Within transition-state theory on rev-vdW-DF2//r2SCAN+rVV10, the reaction N-H* + MgCp2 → N-Mg(C5H5)* + CpH (first ligand exchange) on α-cristobalite SiO₂(101) surface with 4.9 NH₂/nm² (1.63 nm² supercell) (remark: r2SCAN+rVV10 missed its lab check on barriers; the surface is metastable, as it has a lower form) is found to have a log10 of the first-order rate constant in s⁻¹ for barrier crossing from the adsorbed state at 100 °C of 3.7, a log10 of the first-order rate constant in s⁻¹ for barrier crossing from the adsorbed state at 200 °C of 5.7, a log10 of the first-order rate constant in s⁻¹ for barrier crossing from the adsorbed state at 300 °C of 6.9 and a log10 of the first-order rate constant in s⁻¹ for barrier crossing from the adsorbed state at 400 °C of 7.8.